DFT results

r²SCAN+rVV10 run on SiH(NMe2)3 adsorbed on bare β-Ga2O3(010), molecular adsorption, coverage 0.73 nm⁻² (remark: the surface is metastable, as it has a lower form; at best metastable, as a reacted form is lower in r2SCAN+rVV10) finished: shortest bond from adsorbate N to surface Ga = 1.95 Å, shortest bond from adsorbate Si to surface O = 1.82 Å, largest change in Si-N bond length on adsorption = 0.217 Å, largest change in C-N bond length on adsorption = 0.051 Å, largest change in Si-H bond length on adsorption = 0.032 Å
r²SCAN+rVV10 run on NH3 adsorbed on GaN(0001) with 3/4 ML F (three F per four top Ga atoms), molecular adsorption, coverage 0.95 nm⁻² (remark: the slab has an unscreened polarization field; a bond of the surface opens) finished: shortest bond from adsorbate N to surface Ga = 1.98 Å, shortest H···F hydrogen-bond distance (adsorbate N-H donor) = 1.97 Å, largest change in N-H bond length on adsorption = 0.013 Å
r²SCAN+rVV10 run on pyridine adsorbed on bare In0.5Ga0.5As(110), molecular adsorption, coverage 0.69 nm⁻² (remark: the alloy is an ordered stand-in) finished: shortest bond from adsorbate N to surface Ga = 2.10 Å
r²SCAN+rVV10 run on HNMe2 adsorbed on amorphous InGaZnO4 with 6.9 OH per nm², molecular adsorption, coverage 0.86 nm⁻² (remark: one small patch, and a learned potential made the glass; the surface is metastable, as it has a lower form) finished: shortest bond from adsorbate N to surface Ga = 2.18 Å, shortest H···O hydrogen-bond distance (adsorbate N-H donor) = 1.97 Å, largest change in C-N bond length on adsorption = 0.020 Å, largest change in N-H bond length on adsorption = 0.013 Å
r²SCAN+rVV10 run on HNMe2 adsorbed on bare GaAs(110), molecular adsorption, coverage 0.74 nm⁻² finished: shortest bond from adsorbate N to surface Ga = 2.13 Å, largest change in C-N bond length on adsorption = 0.023 Å, largest change in C-H bond length on adsorption = -0.011 Å, largest change in N-H bond length on adsorption = 0.011 Å